First-principles data

Q: What does transition-state theory on r²SCAN+rVV10 give for the reaction O-H* + MoO2Cl2 → O-MoO2Cl* + HCl at a full inhibitor layer of chlorotrimethylsilane (bound by SiMe3Cl + H* → SiC3H9* + HCl; 2.7 per nm²) on amorphous Al₂O₃ surface bearing 7.2 OH groups per nm² (1.11 nm² supercell, gas pressure 10 Pa) (remark: not checked against measurements; one patch of a glass that a learned potential made; the slab has a lower form; with estimated vibrations)?
A: The Ea(from adsorbed state, 400 °C) in the Arrhenius rate law is 0.76 eV, the log10 of the pre-exponential factor for the reaction from the adsorbed state in s⁻¹ at 400 °C is 13.2, the log10 of the first-order rate constant for reaction of the adsorbed species, in s⁻¹, at 400 °C is 7.5, the log10(k_−1/s⁻¹) for the reverse step at 400 °C is 9.2 and the log10 of the probability of reaction per gas-surface collision at 400 °C is -6.2.

Q: What does r²SCAN ΔSCF give for an O atom (bonded to 2 Hf at 2.06 to 2.07 Å and 1 Pt at 2.21 Å; 2.3 Å into the amorphous HfO2 from the electrode's outer plane) in a stack of amorphous HfO₂ sandwiched between two Pt(111) electrodes (remark: atoms' shifts narrowly missed their lab check; one small model of the interface; the stack has a lower, rebuilt form; the oxide's binding energies are probably too high)?
A: The Fermi-level-referenced O 1s binding energy (calibrated with one measured line) is 529.13 eV.

Task: estimate the HISS result for N on O's site in amorphous In-Zn oxide (In:Zn = 2:1) (at an O site originally bonded to In at 2.04 Å, In at 2.05 Å, In at 2.11 Å) (remark: a learned potential made the glass; not checked against measurements, and a related check on crystals missed; a single hole may be bound too weakly; one site in one model).
Answer: (-/0) thermodynamic transition level below the conduction band edge 0.78 eV and (-/0) thermodynamic transition level above the valence band edge 1.99 eV

Task: estimate the one-shot HSE06 on r²SCAN+rVV10 orbitals and geometries result for a free-standing (111) slab of polar orthorhombic (Pca21) HfO₂ with 5 cation layers (polar axis along c, 3 NH₃ adsorbed on each surface per 45 Å² cell) (remark: not checked against measurements; includes the effect of the field from its faces' net charge).
Answer: surface excess energy per unit area relative to the parent crystal and gaseous NH₃ at 0 K, averaged over both sides 0.532 J m-2, energy measured from the monoclinic (P21/c) bulk and a reservoir of free NH₃ at 0 K 221.1 meV per cation and total-energy change on adsorption per NH₃ added to the pristine slab (negative if stabilizing) -0.770 eV

Task: estimate the PBEsol on r²SCAN+rVV10 geometries result for a free-standing (101) film of 8 cation layers cut from polar orthorhombic (Pca21) ZrO2 (polar axis c, with 1 H2O taken up on each face and 1 × (H⁺ taken off on the positive face and H⁺ added on the negative face) per 37 Å² cell) (remark: not checked against measurements; sensitive to the arrangement of H).
Answer: vacuum level of the positively polarized surface relative to the negatively polarized surface -0.39 eV

Q: What does PBEsol ΔSCF on r²SCAN+rVV10 geometries give for an In atom (bonded to 3 C, and to O of the surface) of intact adsorbed InEt3 on pristine surface of amorphous InGaZnO₄ (at a coverage of 0.86/nm²) (remark: not checked against measurements; one small patch, and a learned potential made the glass; at best metastable, as a reacted form is lower)?
A: The core-level In 3d5/2 binding-energy shift (relative to In bonded to 3 C in gaseous InEt3) is -0.65 eV.

Task: estimate the B2GP-PLYP-D3(BJ)//ωB97X-D3(BJ) result for the gas-phase dissociative electron attachment e⁻ + AlMe(iPr) → Al(iPr) + CH3⁻ (remark: not checked against measurements).
Answer: Eth (thermochemical, 0 K) 1.91 eV

Q: What does HSE06-D3(BJ)//r²SCAN+rVV10 give for the reaction Ga(CH3)2* + F* + Al(CH3)3(g) → Ga(CH3)3* + AlF(CH3)2(g) at the added Ga atom (originally bonded to 6 F) on GaF₃(011̄2) with a single GaF₃ unit added (2.01 nm² surface cell) (remark: not checked against measurements; a state may be metastable)?
A: The reaction energy of the ligand uptake step is -0.17 eV.

Q: What does one-shot HSE06 on r²SCAN+rVV10 orbitals and geometries give for an m-Hf₀.₅Zr₀.₅O₂ (1̄01) slab in vacuum (P21/c, 8 cation layers) (Hf/Zr alternating plane by plane, after adsorption of 1 HCl per side per 35 Å² cell) (remark: not checked against measurements; sensitive to the arrangement of H; the k-mesh can miss a band edge)?
A: The χ (bulk CBM, two-surface average) is 3.40 eV.

Q: What does PBEsol ΔSCF on HSE06 geometries give for an O atom (bonded to 2 Si at 1.61 to 1.62 Å with an angle of 153°; 2.5 Å from the defect's centre; 4.9 Å into the amorphous SiO2 from the interface) at an O vacancy (charge 0; 5.5 Å into the amorphous SiO2 from the interface) in a stack of SiO₂-on-silicon system with (110) substrate orientation (remark: atoms' shifts narrowly missed their lab check; one small model of the interface)?
A: The O 1s core-level shift relative to the same atom in the defect-free structure is -0.12 eV, the contribution of initial-state effects to the oxygen 1s XPS shift compared with the same atom without the defect is 0.14 eV and the final-state (screening) contribution to the O 1s binding energy shift relative to the same atom in the defect-free structure is -0.26 eV.

Q: What does r²SCAN+rVV10 give for a 4-atom Pt cluster on bare AlN(10-10) (lowest flat-lying form)?
A: The minimum Pt-Pt interatomic distance in the cluster is 2.52 Å, the d_min(N_surf) is 2.01 Å, the Q_Bader of the cluster is -1.28 e, the Hirshfeld-partitioned net spin moment on the supported cluster is 0.0 μ_B and the cluster–substrate binding energy excluding the relaxation of the detached cluster (positive = bound) is 9.61 eV.

Task: estimate the HSE06+rVV10 on r²SCAN+rVV10 geometries result for one Ru atom on free-standing graphene with a hexavacancy (one ring removed) (remark: the same calculation in r2SCAN+rVV10 missed its lab check).
Answer: depth of the deepest binding site below the free-atom energy (positive if bound) 7.19 eV and energy relative to an adatom on the pristine sheet at its deepest site -5.83 eV